At the DFT (r2SCAN) level, an O atom (neighbours Ga at 1.82 Å (which has 3 O), Zn at 1.91 Å (4 O), Zn at 1.91 Å (4 O); 3.28 Å from the defect) at an O vacancy (charge +1; the missing O was bonded to 1 Ga and 2 Zn; nearest metals Ga at 1.8 Å, Zn at 1.9 Å, Zn at 2.2 Å, Zn at 3.2 Å and Zn at 3.5 Å) in low-density amorphous InGaZnO4 (5.53 g/cm³) (remark: not checked against measurements; a learned potential made the glass; this form is never the stable one in HSE06) shows an A_iso(¹⁷O) of -74.0 MHz, a ¹⁷O hyperfine coupling A_xx (smallest-magnitude principal value) of -62.0 MHz, an oxygen-17 principal hyperfine parameter A of intermediate magnitude of -62.0 MHz and an oxygen-17 principal hyperfine parameter A of largest magnitude of -99.0 MHz.